Simulation summary

compound, space group, case, functional, result
MgCdHg4Te6, P3m1, "+1.5% biaxial strain in the (0001) plane, other dimensions held", PET-OMat-S (machine-learned potential), strain energy 4.111 meV per atom; average in-plane stress (σ_xx + σ_yy)/2 (tensile > 0) 1.171 GPa
Ba4SbICl4, Cm, +0.5% uniaxial strain along [010], DFT-PBEsol, strain energy 0.077 meV per atom; σ_uniaxial (tensile > 0) 0.133 GPa
VRu2, Immm, +1.6% biaxial strain in the (100) plane, MACE-MPA-0 (machine-learned potential), strain energy 10.02 meV per atom; average in-plane stress (σ_xx + σ_yy)/2 (tensile > 0) 7.032 GPa
BiSAt, P21/m, "+4.5% uniaxial strain along [100], other dimensions held", PET-MAD-S 1.6+D3(BJ) (machine-learned potential), strain energy 3.468 meV per atom; σ_uniaxial (tensile > 0) 0.648 GPa
niobium oxyphosphate (NbPO5), P4/nmm, "+1.6% biaxial strain in the (100) plane, other dimensions held", DFT-r2SCAN, strain energy 4.898 meV per atom; average in-plane stress (σ_xx + σ_yy)/2 (tensile > 0) 3.840 GPa
ZnAlPSe, R3m, +2.4% biaxial strain in the (0001) plane, DFT-PBEsol, strain energy 11.01 meV per atom; average in-plane stress (σ_xx + σ_yy)/2 (tensile > 0) 3.563 GPa
SnSi3, P3m1, -3% uniaxial strain along [0001], MS2, strain energy 12.16 meV per atom; σ_uniaxial (tensile > 0) -5.578 GPa
NiAs-type magnesium selenide, -, +1.5% biaxial strain in the (0001) plane, DFT-r2SCAN, strain energy 4.357 meV per atom; average in-plane stress (σ_xx + σ_yy)/2 (tensile > 0) 2.266 GPa
ScInAlN3, P3m1, -1% biaxial strain in the (0001) plane, DFT-PBEsol, strain energy 3.443 meV per atom; average in-plane stress (σ_xx + σ_yy)/2 (tensile > 0) -5.151 GPa
HfNiP, P-6m2, -2.4% biaxial strain in the (0001) plane, PET-OMAD-S (machine-learned potential), strain energy 22.55 meV per atom; average in-plane stress (σ_xx + σ_yy)/2 (tensile > 0) -10.83 GPa
In2Al5P3As4, R3m, -3% uniaxial strain along [0001], r²SCAN+D4, strain energy 8.938 meV per atom; σ_uniaxial (tensile > 0) -4.097 GPa
magnesium orthosilicate (Mg2SiO4), P-3m1, +2.4% uniaxial strain along [11-20], PET-OMat-S (machine-learned potential), strain energy 2.082 meV per atom; σ_uniaxial (tensile > 0) 2.594 GPa
pyrite-type palladium diselenide, -, +1.5% biaxial strain in the (001) plane, DFT-r2SCAN, strain energy 2.092 meV per atom; average in-plane stress (σ_xx + σ_yy)/2 (tensile > 0) 0.889 GPa
tetragonal barium tungstate, -, -3% biaxial strain in the (001) plane, optB88-vdW, strain energy 11.90 meV per atom; average in-plane stress (σ_xx + σ_yy)/2 (tensile > 0) -3.916 GPa
Sn3GeSi6, R3m, +2.25% shear strain between [0001] and [11-20], GFN1-xTB (tight binding), strain energy 0.935 meV per atom; shear stress 0.538 GPa
K3Na6As2P, Immm, -3% biaxial strain in the (010) plane, DFT-r2SCAN, strain energy 6.901 meV per atom; average in-plane stress (σ_xx + σ_yy)/2 (tensile > 0) -1.595 GPa
PbCdBr2I2, C2/m, +2.25% shear strain between [010] and [001], DFT (LDA), strain energy 0.657 meV per atom; shear stress 0.279 GPa
TaIrSi, F-43m, -4.5% uniaxial strain along [111], DFT-r2SCAN, strain energy 35.05 meV per atom; σ_uniaxial (tensile > 0) -14.44 GPa
zinc-blende ZnS, F-43m, +1% biaxial strain in the (110) plane, PET-MAD-S 1.6 (machine-learned potential), strain energy 1.707 meV per atom; average in-plane stress (σ_xx + σ_yy)/2 (tensile > 0) 1.399 GPa
spinel silicon nitride, -, +1.6% uniaxial strain along [001], DFT-PBEsol, strain energy 2.798 meV per atom; σ_uniaxial (tensile > 0) 6.817 GPa
MgZn5S2Se4, Cm, -1.5% uniaxial strain along [001], DFT-r2SCAN, strain energy 1.642 meV per atom; σ_uniaxial (tensile > 0) -1.571 GPa
AuAgCl6, P312, +1.12% shear strain between [0001] and [1-100], DFT-r2SCAN, strain energy 0.077 meV per atom; shear stress 0.099 GPa
cubic aluminum nitride, F-43m, "+1.5% uniaxial strain along [111], other dimensions held", MEAM (force field), strain energy 2.641 meV per atom; σ_uniaxial (tensile > 0) 5.369 GPa
TiSi3C4, P3m1, +2.4% uniaxial strain along [1-100], DFT-PBEsol, strain energy 7.112 meV per atom; σ_uniaxial (tensile > 0) 8.782 GPa